Calculated properties

amorphous SiO2 surface at a coverage of 4.1 OH per nm², C atom (in C8H18N2W; bonded to N and 3 C; one of 2 alike) of the adsorbed product of the step O-H* + O-W(NtBu)2(NMe2)* → (O)2W(NtBu)2* + HNMe2 (earlier: W(NtBu)2(NMe2)2 binds at O-H and loses NMe2 as HNMe2), surface coverage 0.69 nm⁻² | r2SCAN ΔSCF on r2SCAN+rVV10 geometries (remark: not checked against measurements; one small patch, and a learned potential made the glass; the surface is metastable, as it has a lower form; the product may have lower forms) | core-level C 1s binding-energy shift (relative to C bonded to N and 3 C in gaseous W(NtBu)2(NMe2)2) 0.04 eV | initial-state part of the C 1s shift (relative to C bonded to N and 3 C in gaseous W(NtBu)2(NMe2)2) 0.59 eV | final-state (screening) part of the C 1s shift (relative to C bonded to N and 3 C in gaseous W(NtBu)2(NMe2)2) -0.55 eV
bare, unpassivated (-111) surface of the monoclinic polymorph of HfO2, C atom (bonded to 3 H and N; C-N 1.46 Å) of intact adsorbed Hf(NMe2)4, surface coverage 0.76 nm⁻² | HSE06 ΔSCF on r2SCAN+rVV10 geometries (remark: not checked against measurements) | C 1s binding energy shift relative to C bonded to 3 H and one N in gas-phase TDMAH -0.12 eV